PBEsol on HSE06 geometries gives Y on Hf's site next to interstitial H in monoclinic HfO2 (P21/c) (charge +1, spin 1/2, about C1 symmetry) a net unpaired spin on all hydrogen atoms combined of 0.00 electrons, a net unpaired spin on all hafnium atoms combined of -0.04 electrons, a net unpaired spin on all oxygen atoms combined of 1.05 electrons and a net unpaired spin on all yttrium atoms combined of 0.00 electrons.